Simulation summary

At the GW (G₀W₀@LDA) level, InGaAlP3 (P3m1, No. 156) (-2% biaxial strain in the (0001) plane) shows a calculated min. direct gap of 1.988 eV.
According to WC, Ag2Se (Pn-3m) has a directionally averaged hole effective mass (harmonic mean) of 0.640 m_e. Experimentally, Ag2Se (P212121) has a hole mass of 0.54 m_e.
At the LDA level, In2Ga (Fmmm, No. 69) (Fmmm order) shows an electronic density of states near the Fermi level (within about 0.4 eV) of 0.415 states/eV per atom.
At the HSE06 level, GeZn3O4 (P4/mmm, No. 123) (on the lattice of CdZn3O4) shows a calculated band gap Eg of 0.00 eV.
At the PBEsol level, BiRuO3 (R3c, No. 161) (+1.5% uniaxial strain along [0001], other dimensions held) shows an electronic density of states near the Fermi level (within about 0.2 eV) of 0.721 states/eV per atom.
At the PBE level, ordered Hf0.25Zr0.75O2 (P1, No. 1) (-1.5% uniaxial strain along [001]) shows a total energy per atom referenced to zero strain of 1.799 meV/atom and a longitudinal stress in uniaxial tension (+) or compression (−) of -2.836 GPa.
At the MACE-MPA-0 (machine-learned potential) level, Ni2AsBr (P-4m2, No. 115) shows a lowest q = 0 optical phonon frequency ν_opt (minus sign if imaginary) of 80.23 cm⁻¹.
According to LDA, cubic rubidium hexabromostannate has a mean atomic volume of 31.1 A^3/atom.
At the LDA level, Cd6SeSTe4 (P3, No. 143) (-1.2% uniaxial strain along [1-100]) shows a mean atomic volume of 30.3 A^3/atom.
According to PBE, PdAu3 (Pm-3m) (on the lattice of NiAu3) has a bulk modulus B of 200 GPa.
At the rVV10 level, t-selenium (+2% biaxial strain in the (0001) plane) shows a lowest q = 0 optical phonon frequency ν_opt (minus sign if imaginary) of 108.5 cm⁻¹.
At the PET-OMat-S (machine-learned potential) level, WCoNi2Si8 (P4mm, No. 99) shows an elastic stiffness constant C44 of 97.64 GPa, a Poisson's ratio (Hill) of 0.306, a speed of sound (longitudinal, polycrystalline) of 6.675 km s⁻¹, a S-wave velocity of the polycrystalline material of 3.527 km s⁻¹ and a Debye temperature ΘD from the average sound velocity of 490.0 K.
At the PET-OMat-S (machine-learned potential) level, ordered In0.875Ga0.125As0.125Sb0.875 (R3m, No. 160) shows a modulus of rigidity (Hill average) of 17.11 GPa, an E_Hill of 44.74 GPa, an elastic stiffness constant C11 of 65.85 GPa, an elastic stiffness constant C12 of 28.52 GPa, an elastic stiffness constant C13 of 21.28 GPa and an elastic stiffness constant C33 of 75.45 GPa.
According to PBEsol, argutite (germania) (at 9 GPa) has a directionally averaged hole effective mass (harmonic mean) of 1.221 m_e.
According to PET-OMat-S (machine-learned potential), magnesium plumbide (Fm-3m, No. 225) (on the lattice of Mg2Sn) has a speed of sound (longitudinal, polycrystalline) of 3.741 km s⁻¹, a S-wave velocity of the polycrystalline material of 2.020 km s⁻¹ and a Debye temperature ΘD from the average sound velocity of 225.9 K. When unstrained Mg2Pb (Fm-3m) is measured, the Debye temperature is 244 K (300 K).
According to PBE, Ba4Cu2O3S3 (Cm, No. 8) has a cell parameter a of 15.63 angstrom, a length of lattice vector b of 4.004 angstrom, a c lattice constant of 8.965 angstrom, a mass per unit volume of 5.095 g/cm³, a mean nearest-neighbour (NN) spacing of 2.342 angstrom and a ∠(a, c) of the conventional cell of 107.5 °.